DFT results

Ta₄Nb(001) surface (I4/m, no. 87), 11.5 Å thick layer; HSE06 hybrid DFT; WF 3.68 eV
GaAl₃BAs₅(112̄0) surface (R3m, no. 160), 5.8 Å thick layer; DFT (PBEsol); WF 4.78 eV
Ni₂Sn₃(101̄1) surface (R3̄c, no. 167), 10.5 Å thick layer; BLYP; WF 3.86 eV
Zr3RhPd2Al3 (P-62m), (10-10) surface, 6.2 Å film; HSE06 hybrid DFT; WF 3.50 eV
V₃Mo, slab model of the (100) surface, ~9 Å slab cut parallel to {100} of the cubic parent structure, with Ta occupying the outermost V sites; DFT (PBEsol); WF 4.34 eV
TiPtAuCu (I-4m2), (100) surface, 9.7 Å film; r2SCAN meta-GGA; WF 4.97 eV
MoAl₂(001) surface (Cmcm, no. 63), 11.0 Å thick layer; HISS; WF 4.03 eV
Nb₂FeGa₃(101̄0) surface (P6₃/mmc, no. 194), 8.7 Å thick layer; HSE06 hybrid DFT (remark: doubtful); WF 4.13 eV
Sc₂N(001) surface (I4₁/amd, no. 141), 7.1 Å thick layer; SCAN+rVV10; WF 2.94 eV
Ta₃Mo(100) surface (C2/m, no. 12), 4.6 Å thick layer; HSE06 hybrid DFT; WF 4.64 eV
Zn₂Al₇(101̄0) surface (P3̄1m, no. 162), 16.9 Å thick layer; vdW-DF2; WF 4.33 eV
Y2PdGe2 (P4/mbm), (100) surface, 13.5 Å film; BLYP; WF 3.00 eV
UNi2As2 (P4/nmm), (100) surface, 4.1 Å film; BEEF-vdW (remark: doubtful); WF 4.66 eV
Ir3CuZn4 (I4/mmm), (100) surface, 8.4 Å film; HSE06 hybrid DFT; WF 4.72 eV
Ti₂RuAl₃(101̄0) surface (P6₃/mmc, no. 194), 8.8 Å thick layer; vdW-DF3-opt2; WF 4.15 eV
Si2CGe (C2/m), (010) surface, 5.3 Å film; r2SCAN meta-GGA; WF 4.64 eV